DFT results

pyrite-type CdO2, ε_biax = -3.6% in the (110) plane
functional: LDA
cell volume per atom: 11.7 Å³/atom

Al2In4N5P [P3m1, No. 156]
functional: r2SCAN
cell volume per atom: 15.4 Å³/atom

Ni3InSnSe2 [R-3m]
functional: PET-OMat-S (machine-learned potential)
cell volume per atom: 17.5 Å³/atom

AgNi2Nb [P4/mmm, No. 123]
functional: PBEsol
cell volume per atom: 13.7 Å³/atom

WS [P-6m2]
functional: r2SCAN
cell volume per atom: 14.4 Å³/atom

RbCsTeF6 [P3, No. 143], ε_biax = -1% in the (0001) plane
functional: SevenNet-l3i5 (machine-learned potential)
cell volume per atom: 19.9 Å³/atom

Ge3Si6C [Cm, No. 8], +3% axial strain in the [001] direction
functional: MACE-MPA-0 (machine-learned potential)
cell volume per atom: 19.3 Å³/atom

chalcopyrite MgSiN2 [I-42d, No. 122], under an applied pressure of 10 GPa
functional: PBEsol
cell volume per atom: 10.1 Å³/atom